DFT results

crystal, space group, system, functional, remark, result
reaction Al(N(CH3)2)2(Cp)* → Al(N(CH3)2)2* + (Cp)* on Al-terminated γ-TiAl(110), -, -, harmonic transition-state theory on optB88-vdW//rev-vdW-DF2, the same calculation in rev-vdW-DF2 missed its lab check on barriers, "log10 of the forward rate coefficient in s⁻¹ at 200 °C 10.0; log10 of the forward rate coefficient in s⁻¹ at 300 °C 10.5; log10 of the forward rate coefficient in s⁻¹ at 400 °C 10.9; log10(k_rev/s⁻¹) at 300 °C, per site at unit coverages 6.8; log10 of the fraction of gas-phase collisions with the surface that lead to reaction at 300 °C 0.0"
amorphous In-Ga-O with In:Ga = 1:1, -, "O atom (bonded to 1 In and 2 Ga; 2.74 Å from the defect) at interstitial H (charge +1; as a hydroxyl; nearest metals Ga at 2.5 Å, Ga at 2.7 Å, In at 2.7 Å, In at 2.7 Å and Ga at 2.8 Å)", LAK on r²SCAN geometries, such values missed their lab check; a learned potential made the glass, ¹⁷O quadrupole coupling C_Q (eQV_zz/h) 5.85 MHz
"H-transfer step from adsorbed CH3C(CH)CC(CH)CH3 to the Ru(10-11) surface, CH3C(CH)CC(CH)CH3* → CH3C(C)CC(CH)CH3* + H*", -, -, rev-vdW-DF2, -, carbon-hydrogen distance in the activated complex (bond being broken) 1.66 angstrom; magnitude of the imaginary frequency at the transition state in the rigid-slab approximation 830 cm⁻¹; net adsorbate charge at the transition state from Bader analysis -1.05 e; change in forward activation energy on including zero-point energy -0.17 eV
cobalt–tantalum neutral-atom pair in isolation, -, "collision: head-on, energy: CM frame, electronic state: lowest found", scalar-relativistic Hartree-Fock, not checked against measurements, distance of closest approach at 300 eV 0.844 angstrom; distance of closest approach at 1000 eV 0.640 angstrom; distance of closest approach at 3000 eV 0.4648 angstrom
gas-phase reaction TaCl4 → TaCl3 + Cl, -, -, r²SCAN-D4//PBE0-D3(BJ), a ground state's spin is unsure, reaction enthalpy for bond cleavage at 298 K 433.8 kJ mol⁻¹
TiF4 adsorbed on β-Si3N4(0001) with 6.0 NH2 and 6.0 NH per nm², -, "coverage 0.67 per nm², intact", r²SCAN+rVV10, -, "shortest Ti-N bond length between adsorbate and surface 2.13 angstrom; minimum H-bond length, surface N-H···F (H···acceptor distance) 2.17 angstrom; largest change in Ti-F bond length on adsorption 0.084 angstrom"
oxygen vacancy in amorphous indium–zinc oxide (In:Zn atomic ratio 1:1), -, averaged across samples, HISS, "a learned potential made the glass; not checked against measurements; some of its traps are shallow in r2SCAN, and may ionise in a larger cell", "E_CBM − ε(+2/0), each charge state in its own ground-state site -0.06 eV"
Cp/W(110), -, surface cell area 1.78 nm², optB88-vdW//rev-vdW-DF2, not checked against measurements, "adlayer formation energy per adsorbate at 0.6/nm², with gaseous CH4 and H2 as reference states 3.66 eV; adlayer formation energy per adsorbate at 1.1/nm², with gaseous CH4 and H2 as reference states 3.70 eV; adlayer formation energy per adsorbate at 1.7/nm², with gaseous CH4 and H2 as reference states 3.72 eV; adlayer formation energy per adsorbate at 2.2/nm², with gaseous CH4 and H2 as reference states 3.73 eV; adlayer formation energy per adsorbate at 2.8/nm², with gaseous CH4 and H2 as reference states 3.76 eV; adlayer formation energy per adsorbate at 3.4/nm², with gaseous CH4 and H2 as reference states 3.92 eV"
monoclinic HfO2, P21/c, "Hg on Hf's site, in its lowest form at each charge", HSE, not checked against measurements, "(0/1-) charge transition level above the VBM 1.38 eV; pressure derivative of the (0/-1) level position above the valence-band maximum -7 meV/GPa; pressure dependence of the (0/-1) level depth below EC, d(EC − ET)/dP 7 meV/GPa"
Si(001)/nitrided SiO2/HfO2 stack, -, model's 2 Si atoms bonded to three Si and one O in the Si in a stack, PBEsol on HSE06 geometries, atoms' shifts narrowly missed their lab check; one small model of the interface; the frozen core made Si's shifts 12% too large in test molecules, "average Si 2p binding-energy shift in the initial-state approximation, referenced to the mean of the interior Si atoms 0.95 eV; lower end of the range of initial-state Si 2p binding energy shifts from the average line inside the Si 0.93 eV; maximum initial-state Si 2p core-level shift relative to the mean line inside the Si 0.97 eV"
amorphous 3:1:1 indium-gallium-zinc oxide, -, "O atom (bonded to 3 In and 1 Zn; 3.29 Å from the defect) at interstitial H (charge -1; as H on metal; nearest metals In at 1.7 Å, In at 2.1 Å, In at 3.1 Å, In at 3.5 Å and Ga at 4.0 Å)", r²SCAN, such values missed their lab check; a learned potential made the glass; usually not the lowest form at this charge; includes a lasting rearrangement of the glass, ¹⁷O quadrupole coupling C_Q (eQV_zz/h) -1.42 MHz; asymmetry parameter η of the electric field gradient tensor 0.68
amorphous In-Ga-Zn oxide (In:Ga:Zn = 1:2:1), -, "O atom (bonded to 2 In and 1 Ga; 3.38 Å from the defect) at interstitial H (charge -1; as a hydroxyl; nearest metals Ga at 2.5 Å, Ga at 2.6 Å, Ga at 2.9 Å, Ga at 3.0 Å and Zn at 3.2 Å)", HSE06 on r²SCAN geometries, "such values missed their lab check; a learned potential made the glass; metals trap two of the electrons, and in HSE06 such forms are almost never as stable as charge +1", ¹⁷O quadrupole coupling C_Q (eQV_zz/h) 5.34 MHz
Hf(NMe2)4 adsorbed on bare rutile TiO2(110), -, "molecular adsorbate, areal density 0.87 nm⁻²", r²SCAN+rVV10, "partly dissociated, with a bond stretched by over 18%; the gap nearly closes, so it's sensitive to the cell and method; at best metastable, as a reacted form is lower in r2SCAN+rVV10", "adsorption-induced deformation energy of the surface 3.02 eV; distortion energy of the adsorbate, E_dist,ads 4.12 eV; interaction energy of adsorbate and substrate frozen in their adsorbed geometries -9.78 eV; nonlocal dispersion contribution to the adsorption energy -1.25 eV"
surface-bound CH3C(CH2)(CH3)N on (10-11)-oriented hexagonal MoSi2 with silicon termination, -, -, optB88-vdW//rev-vdW-DF2, the same calculation in rev-vdW-DF2 missed its lab check, "formation energy (gas-phase references: CH4, NH3, H2) 2.26 eV"
clean W(110) compared with amorphous SiO2 with an OH density of 4.1 nm⁻², -, "initial uptake of tetraisopropoxohafnium after the inhibitor (dimethylamino)trimethylsilane (100 Pa; a full layer wherever it stays), p_precursor = 10 Pa", transition-state theory on rev-vdW-DF2//r²SCAN+rVV10 (no better than guessing on published processes), "this method missed its lab check on sticking probabilities; first steps on ideal surfaces, not a film's selectivity; one patch of a glass that a learned potential made; the slab has a lower form; this approach missed its lab check on selectivity; uptake on SiO2 may be too high; uptake on W(110) may be too high", decadic logarithm of the uptake rate ratio r(W(110))/r(SiO2) at 150 °C 3.4; decadic logarithm of the uptake rate ratio r(W(110))/r(SiO2) at 250 °C 2.7
polar orthorhombic (Pca21) Hf0.5Zr0.5O2 with C on 12.5% of the cation sites, -, "stress-free, one quasi-random Hf14Zr14C4O64 cell, single domain, axis 1 the long one and 3 along the polarization as counted from fluorite", HSE, not checked against measurements, e31 -0.70 C/m2; e32 -1.27 C/m2; e15 -0.21 C/m2; e24 0.35 C/m2
gas-phase dissociation AlMe(PH3) → Al(PH3) + CH3, -, -, B2GP-PLYP-D3(BJ)//ωB97X-D3(BJ), not checked against measurements, ΔE_diss(0 K) 2.79 eV
clean (10-10) facet of wurtzite-structure ZnO, -, "ligand transfer O* + CCl4 → O-CCl3* + Cl*, which hands Cl to a top Zn atom (originally bonded to 3 O), 1.34 nm² surface cell", rev-vdW-DF2//r²SCAN+rVV10, not checked against measurements; other bonds change too, reverse barrier 3.09 eV
gaseous Si(O)H2⁻, -, "doublet, anion of: dihydridooxosilicon", ωB97X-D3(BJ), -, ZPE correction 0.455 eV
H-terminated Si0.5Ge0.5(100)-(2×1) with one H per dimer atom, -, "etch step (*Ge)(*GeH)(*Si)Si(OH) + H2O(g) + H2O(g) → (*Ge)(*GeH)Si(OH)2 + *SiH + H2O(g) (H2O breaking the Si-Si back bond, with a second H2O as the proton's relay), Si site with initial bond lengths Si–O 1.66 Å, Si–Si 2.36 Å, Si–Ge 2.41 and 2.47 Å, cleavage of the 2.36 Å bond, 1.22 nm² surface cell", r²SCAN+rVV10, this method missed its lab check on barriers; one random arrangement of the alloy, activation energy from the adsorbed state 1.54 eV; transition-state energy minus the sum of the isolated reactant energies 0.54 eV; reverse barrier from the adsorbed products 1.49 eV
interstitial O near the interface of amorphous SiO2 on amorphous InGaZnO4, -, "0.4 Å into the amorphous InGaZnO4 from interface 2, bonded to 1 O + 1 Si at charge +1, bonded to 1 Si + 1 Zn at charge -2, Fermi level at the VBM of amorphous InGaZnO4, against O2 molecules", HISS, one site in one model; the defect moves or rebonds away from this site; not converged with the cell's size; not checked against measurements, defect formation energy in charge state -2 5.62 eV
Ga2O3 in the amorphous state, -, "H atom (neighbours Ga at 1.58 Å (which has 3 O); nearest O at 2.54 and 2.59 Å) at an O vacancy holding two H (charge +1; as one H on metal and a hydroxyl; the missing O was bonded to 3 Ga; nearest metals Ga at 2.0 Å, Ga at 2.2 Å, Ga at 2.6 Å, Ga at 2.7 Å and Ga at 2.9 Å)", HSE06 on r²SCAN geometries, a learned potential made the glass; this form is never the stable one in HSE06, s-projected atomic spin population (PAW sphere) 0.005 electrons
molybdenum at the coincidence-lattice interface of rhodium (111) with the aluminum-terminated (0001) face of α-phase Al2O3, -, "area per solute 0.75 nm², supercell with 3:1 surface cells, rotation angle 30°, in-plane strains in Al2O3 of -2.2% and -2.2%", r²SCAN, "not checked against measurements; an idealized interface, with no sites tried inside the Al2O3; the cell's two interfaces act on each other across the thin layer; the host has moments that may be an artifact", "E_seg,FS (solute, bulk Rh substitutional site to Rh fracture surface, negative if bound) -0.36 eV"
"OH-covered am-Al2O3 in a rearranged geometry, with 3.6 × 10¹⁴ OH/cm² replaced by Cl", -, "removal of one surface atom as AlCl3(g), 1.11 nm² surface cell", rev-vdW-DF2//r²SCAN+rVV10, "not checked against measurements; a rebuilt layer, which a real surface needn't reach; an upper bound; one patch of a glass that a learned potential made", "E_removal (easiest site found, any ligands from the surface) 4.96 eV"